First-principles data

At the LDA level, Hg_Zn (next to 2 Au, 6 Mg and 2 Zn) in Mg3Au2Zn4 (space group C2/m) (1 in 16) shows a mean density of states in a window of roughly ±0.4 eV centred on EF of 0.306 states/eV per atom.
At the r²SCAN level, neutral Al_Co in RuCoAl (space group F-43m) (24-atom cell) shows a mean density of states in a window of roughly ±0.4 eV centred on EF of 0.596 states/eV per atom, a spin polarization near the Fermi level of -36.02 %, a net μ_spin per cell of 18.86 Bohr magnetons and a maximum local spin moment of 2.050 Bohr magnetons.
At the GGA-PBEsol level, Ga substituting for Au in CaPd2Au4 (space group I4/mmm) (1 in 16) shows a mean density of states in a window of roughly ±0.4 eV centred on EF of 0.355 states/eV per atom.
According to LDA, Zn_Cu in ScCu4Sn (space group F-43m) (1 in 16) has a mean density of states in a window of roughly ±0.4 eV centred on EF of 0.619 states/eV per atom.
According to HSE12s, CaPt2ZnSi (space group P4/nmm) has a mean density of states in a window of roughly ±0.4 eV centred on EF of 0.383 states/eV per atom.
At the HISS level, Au2Ag (space group Fddd) shows a mean density of states in a window of roughly ±0.4 eV centred on EF of 0.238 states/eV per atom.
At the r²SCAN level, neutral V_Ni (next to 6 Al, 2 Cu and 4 Ni) in Ni3CuAl2 (space group Cmmm) (36-atom cell) shows a mean density of states in a window of roughly ±0.4 eV centred on EF of 0.451 states/eV per atom.
According to optB88-vdW, Na substituting for Zr (site 1 of 3) in HfZr3Sn2N2 (space group P3m1) (1 in 12) has a mean density of states in a window of roughly ±0.4 eV centred on EF of 0.458 states/eV per atom.
At the TM level, In_Zn (site 1 of 3) in Ba2PdZn4Ge3 (space group C222) (1 in 12) shows a mean density of states in a window of roughly ±0.4 eV centred on EF of 0.280 states/eV per atom.
According to HSE03, a neutral N interstitial in ZrTiN (space group C2/m) (36-atom cell) has a mean density of states in a window of roughly ±0.4 eV centred on EF of 0.460 states/eV per atom.
At the r2SCAN+rVV10 level, Mg_Al (site 1 of 2) in D022 TaAl3 (1 in 27) shows a mean density of states in a window of roughly ±0.4 eV centred on EF of 0.188 states/eV per atom.
At the r2SCAN+D3(BJ) level, InBi (space group I4/m) shows a mean density of states in a window of roughly ±0.4 eV centred on EF of 0.493 states/eV per atom.